Simulation summary

TiSi, (100) thin film, about 11 Å thick, with Zr for the outermost Ti
functional: GGA-PBEsol
work function: 3.5 eV

YCI, 2D sheet
functional: GGA-PBE
work function: 4.4 eV

MnCoSi(010) [Pnma], 3.5 Å film
functional: r²SCAN
work function: 4.5 eV

Ti2CN(10-10) [R-3m], 4.3 Å film
functional: GGA-PBE
work function: 4.0 eV

trigonal Te(0001), 11.9 Å film
functional: RPBE+D3
work function: 5.4 eV
experimental value: Te (P3121): work function 4.8 eV (photoelectric)

WC-type TaN(11-20), 7.3 Å film
functional: GGA-PBEsol
work function: 4.5 eV
experimental value: TaN (phase not stated): work function 4.3 eV (film, approximate, gate metal)

InSb3Te6, substitutional P impurity at the Te site (site 5 of 6) in a sheet, 8.33% P
functional: PBE+D4
remark: doubtful
work function: 5.0 eV

TaNbP2 [Pmm2], (010) surface, 11.6 Å film
functional: GGA-PBEsol
work function: 4.8 eV

CuZnAl4(100) [I422], 12.2 Å film
functional: GGA-PBEsol
work function: 4.4 eV

RuC2(100) [Pmmn], 5.1 Å film
functional: r²SCAN+rVV10
remark: doubtful: the cells may differ in a second way, such as a distortion that only some of them made, so their differences needn't come from the stated change
work function: 4.9 eV

Zr [Fm-3m], (111) surface, 5.1 Å film
functional: r²SCAN
work function: 4.2 eV
experimental value: Zr (α, P63/mmc): work function 4.05 eV

Ta2C, (10-10) thin film, about 8 Å thick
functional: r²SCAN
work function: 3.7 eV

ordered Hf0.5Zr0.5(11-20) [P-6m2], 16.1 Å film
functional: r²SCAN+rVV10
work function: 3.2 eV

FePtNi2 [Pmmm], (110) surface, 4.2 Å film
functional: r²SCAN
work function: 5.1 eV

Cu2STe [P4mm], sheet, 2 layers
functional: PBE+D3(BJ)
remark: doubtful
work function: 6.1 eV

Rb2Pd3Se4 [Fddd], (010) surface, 11.1 Å film
functional: r²SCAN
work function: 4.2 eV